First-principles data

Li4NiRuO6 in C2, #5; r2SCAN+U; Pugh ratio (K/G) 1.56; P-wave velocity VP 6.79 km s⁻¹; transverse sound velocity 3.99 km s⁻¹; average speed of sound 4.42 km s⁻¹; Debye temperature TD 641 K; minimum phonon thermal conductivity 1.9 W/m·K
Mg4NiRh5 in P4/mmm, #123; r²SCAN; reflectance at 450 nm 58 %; reflectance at 550 nm 60 %; reflectance at 633 nm 61 %; reflectance at 650 nm 61 %
Cs3MoReO8 in R3m, #160; r2SCAN shifted to the HSE06 gap; long-wavelength index of refraction 1.78; electronic part of the relative permittivity (εel) 3.17; refractive index at a wavelength of 589 nm 1.81; zero-frequency electronic birefringence Δn(0) 0.002; Δn at 589 nm 0.003; νd 36
HfTaSb in I4/mmm, #139; r²SCAN; bulk modulus B0 142 GPa
Pu3BiH3 in Pm-3n, #223; r²SCAN; plasma energy 1.34 eV; RMS Fermi velocity 1.12 ×10⁵ m/s; resistivity–mean free path product (ρλ) 40.4 ×10⁻¹⁶ Ω m²; current spin polarization 76 %
Na3Np2SbTe6 in C2/m, #12; r2SCAN+rVV10; separation of the two highest valence bands in the VBM spin channel 0.05 eV
CaFe2PN in Cmcm; r2SCAN with spin–orbit coupling; Fe orbital moment for magnetization along the b axis 0.050 Bohr magnetons; Fe orbital moment for magnetization along the a axis 0.025 Bohr magnetons
ScZrNiSi2 in C2/m, #12; r²SCAN; Vzz(Sc) -0.56 ×10²¹ V/m²; ηQ(Sc) 0.68; magnitude of the Sc quadrupole coupling constant 3.00 MHz; highest zero-field quadrupole resonance frequency of the Sc nuclei 0.612 MHz; Vzz(Zr) 4.89 ×10²¹ V/m²; ηQ(Zr) 0.54
Rb2Co2PaO6 in Cm, #8; r2SCAN+U; energy above hull (E_hull) 110 meV per atom; theoretical density 5.29 g/cm³; formation energy E_f calculated with spin–orbit coupling (SOC) -2.199 eV/atom
NaSm3Ti2Sb2O14 in C2/m, #12; r²SCAN; formation enthalpy -2.94 eV/atom
NaPt(SO4)2 in C2/m, #12; r2SCAN shifted to the HSE06 gap; photon energy at which the direct absorption coefficient reaches 1 μm⁻¹ 2.88 eV; calculated absorption edge offset above Eg 0.16 eV; photon energy at which the direct absorption coefficient reaches 10 μm⁻¹ 2.93 eV; α at 589 nm (direct transitions only) 0.00 per μm; photovoltaic efficiency limit of a 0.5 μm film from direct optical transitions 5.2 %
CuCoF7 in Imma, #74; r2SCAN+U; first-neighbor distance r(Co–F) 1.68 Å; first-neighbor distance r(Cu–F) 1.88 Å
K4YNp3Se8 in R-3m; r2SCAN+rVV10; Vzz(Y) 0.96 ×10²¹ V/m²; ηQ(Y) 0.00
NiRh2Zn3 in P-3m1, #164; r²SCAN; modulus of rigidity 74.2 GPa; modulus of elasticity in tension 197 GPa; Poisson's ratio ν 0.32; theoretical density 9.98 g/cm³; K 187 GPa; A^U 1.3
BiGa2RuO8 in Cmmm, #65; r²SCAN; magnitude of the Ru spin magnetic moment with spin-orbit coupling 0.55 Bohr magnetons
Zr2VPd in P4/mmm; r²SCAN; first-neighbor distance r(Zr–V) 2.88 Å; first-neighbor distance r(Zr–Pd) 2.90 Å
C5H6Cl3GeN in P21/c; r2SCAN+rVV10; ⟨q_Bader⟩(N) -1.35 e; ⟨q_Bader⟩(H) 0.19 e; ⟨q_Bader⟩(Ge) 1.11 e; ⟨q_Bader⟩(C) 0.21 e; ⟨q_Bader⟩(Cl) -0.65 e
LiLaBiH in P4/nmm, #129; HSE; calculated direct gap Eg^dir 0.52 eV; calculated fundamental gap including spin–orbit effects 0.12 eV; calculated direct gap Eg,dir with spin-orbit coupling included 0.15 eV
ScPdPtIn in F-43m; r²SCAN; N_3d(EF) of Sc in states/(eV·Sc atom) 0.56; N_4d(EF) of Pd in states/(eV·Pd atom) 0.24; N_5d(EF) of Pt in states/(eV·Pt atom) 0.26; N_5s(EF) of In in states/(eV·In atom) 0.061; N_5p(EF) of In in states/(eV·In atom) 0.46
C22H42 in P-1; r2SCAN+rVV10; first-neighbor distance r(C–H) 1.08 Å; closest C–C contact distance 1.34 Å
CrNi4Cu in P4/mmm; r²SCAN; magnetisation μ0M 0.28 T; spin polarization at the Fermi level -48 %
ZnMo2O4 in P-1, #2; r2SCAN+U; single-crystal elastic constant C24 36.7 GPa; single-crystal elastic constant C25 3.7 GPa; single-crystal elastic constant C26 0.2 GPa; single-crystal elastic constant C34 19.4 GPa; single-crystal elastic constant C35 3.8 GPa; single-crystal elastic constant C36 1.2 GPa
K2TiTeS2 in Cmcm, #63; r2SCAN+rVV10; average volume per atom 28.2 Å³/atom
Ca2CuAl4Ge2 in I4/mmm, #139; r²SCAN; ratio of absorption cross-section to particle volume for a small sphere suspended in water at wavelengths of 400 to 700 nm 8.4 μm²/μm³; ratio of absorption cross-section to particle volume for a small sphere suspended in water at wavelengths of 700 to 1350 nm 5.0 μm²/μm³